At the HSE06 ΔSCF on r2SCAN geometries level, an O atom (neighbours Ga at 1.83 Å (which has 4 O), Zn at 2.00 Å (4 O), In at 2.11 Å (5 O); 2.72 Å from the defect) at an O vacancy (charge 0; the missing O was bonded to 2 In and 2 Zn; nearest metals Zn at 1.8 Å, In at 1.9 Å, Zn at 2.1 Å, In at 2.4 Å and Ga at 3.4 Å) in amorphous In-Ga-Zn-O (In:Ga:Zn = 4:2:3) (remark: not checked against measurements; a learned potential made the glass) shows an O 1s BE shift vs. mean O BE of the defect-free film of -0.38 eV.